Task: estimate the HISS+SOC result for a (100) film of BaPt4Si4 (about 13 Å thick (on the ordered crystal's own axes), with Pd for the outermost Pt).
Answer: calculated band gap 0.00 eV